When Sn₅Ga₂La₄ in P2/m is calculated with DFT-r2SCAN, the field gradient Vzz (Ga) is -3.99 ×10²¹ V/m², the field gradient's asymmetry (Ga) is 0.98, the quadrupole coupling size (Ga) is 16.5 MHz and the highest NQR line (Ga) is 9.49 MHz.

We ran DFT-r2SCAN on Ni₂W in Immm and found that its permittivity at 633 nm (ε1) is 6.0 and its permittivity at 633 nm (ε2) is 31.

When AuZr₂B₂ in Cmmm is calculated with DFT-r2SCAN, the unscreened plasma energy of free electrons is 5.40 eV, the least unscreened plasma energy over polarisations is 4.27 eV, the lowest plasmon is 17.22 eV, the sunlight absorbed by an opaque piece is 45 %, the daylight through a 10 nm film is 35 % and the width of hyperbolic range is 0.00 eV.

When ZnNaCsBr₄ in P2₁/m is calculated with r2SCAN+rVV10, the electrons per atom (filled shells, Cs 5p) is 6.0, the band centre from the valence band top (filled shells, Cs 5p) is -6.80 eV, the electrons per atom (filled shells, Zn 3d) is 10, the band centre from the valence band top (filled shells, Zn 3d) is -5.41 eV, the electrons per atom (filled shells, Br 4p) is 5.7 and the band centre from the valence band top (filled shells, Br 4p) is -1.26 eV.

We ran r2SCAN+rVV10 on Sr₄GeP₄ in P4₂/nmc and found that its nearest neighbours (Ge–P) is 2.36 Å and its nearest neighbours (Sr–P) is 3.09 Å.

When Dion–Jacobson Nb₄Ca₂NaRbO₁₃ is calculated with DFT-r2SCAN, the mean Bader charge (Rb) is 0.90 e, the mean Bader charge (Na) is 0.91 e, the mean Bader charge (Ca) is 1.66 e, the mean Bader charge (Nb) is 2.87 e and the mean Bader charge (O) is -1.28 e.

We ran r2SCAN+rVV10 on TiK₂TeS₂ in Cmcm and found that its gap slope with pressure is -39.3 meV/GPa, its calculated gap slope with log volume is 0.99 eV, its calculated least direct gap slope with log volume is 0.99 eV and its hydrostatic bulk modulus is 25.2 GPa.

When Sc₂Sr₃Ge₃O₁₂ garnet is calculated with DFT-r2SCAN, the mean Bader basin volume (Sr) is 15.7 Å³, the mean Bader basin volume (Sc) is 8.4 Å³, the mean Bader basin volume (Ge) is 8.0 Å³ and the mean Bader basin volume (O) is 14.5 Å³.